First-principles data

gas-phase dissociation Zr(OMe)3(OSiMe3) → Zr(OMe)3 + OSiMe3 by B2GP-PLYP-D3(BJ)//ωB97X-D3(BJ) (remark: not checked against measurements) -> dissociation energy at 0 K 5.82 eV